Crystal & System & Method & Remark & Result \\
\hline
HfF$_4$ (100) & top Hf atom (originally bonded to 6 F) carrying 4 HCOO (the surface has 4 F fewer), 1.52 nm^2 surface supercell & r2SCAN+rVV10 & a state may be metastable & Bader partial charge on the hafnium atom 2.94 e; combined Bader charge of the ligands -2.69 e; Δz of the Hf atom (positive outward) 0.14 Å; shortest Hf–surface bond length 2.08 Å; remaining surface coordination of the Hf atom, ligands excluded 5 \\
CsCl-type OsSi with a smooth, uncontaminated (110) surface & (1×1) slab & PBEsol + SOC + Boltzmann transport & the same calculation in r2SCAN missed its lab check on pure metals & drift-momentum loss fraction 1 − p on electron scattering (specular = 0) 0.386; one surface's contribution to (ρ − ρ$_0$)d in a thick film, averaged over all current directions 15.46 μΩ cm nm; surface-scattering contribution to the resistivity–thickness product per surface, thick-film limit, current along [001] 17.74 μΩ cm nm; surface-scattering contribution to the resistivity–thickness product per surface, thick-film limit, current along [1-10] 13.18 μΩ cm nm; diffuse scattering fraction 1 - p before relaxation (0 for specular scattering) 0.378; thickness-normalised excess resistivity Δρ·d for one surface of a thick film, 100% diffuse scattering 40.08 μΩ cm nm \\